Computed values

triclinic HgGaBr4 [P-1]; HSE06+D3(BJ); calculated band gap: 3.35 eV
monoclinic BaSeCl [C2/m]; sX-LDA; calculated band gap: 2.45 eV